Computed values

* YAgSn2S4 (yttrium silver tin sulfide) (space group P2/m, No. 10), -1% uniaxial strain along [001]: r2SCAN softest optical mode frequency at q = 0 (negative if unstable) -47.62 cm-1
* Ag8Al intermetallic (space group I4/mmm, No. 139), +3% biaxial strain in the (110) plane: PBEsol softest optical mode frequency at q = 0 (negative if unstable) 73.04 cm-1
* ordered NbGe0.75Sn0.25 (space group Pm, No. 6): r2SCAN softest optical mode frequency at q = 0 (negative if unstable) -90.26 cm-1
* NbAu2 intermetallic (space group I4/mmm, No. 139): PET-OMAD-S (machine-learned potential) softest optical mode frequency at q = 0 (negative if unstable) 134.2 cm-1
* ZrTiNbN3 (space group P3m1): r2SCAN softest optical mode frequency at q = 0 (negative if unstable) 145.5 cm-1
* CoCuPd8 intermetallic (space group Cmmm, No. 65): PBEsol softest optical mode frequency at q = 0 (negative if unstable) 88.50 cm-1
* ordered ZnSe0.125Te0.875 (space group P3m1, No. 156): HSE06 softest optical mode frequency at q = 0 (negative if unstable) 21.21 cm-1
* MoGeO2 (space group R-3m), -2% uniaxial strain along [11-20]: HSE06 softest optical mode frequency at q = 0 (negative if unstable) 81.33 cm-1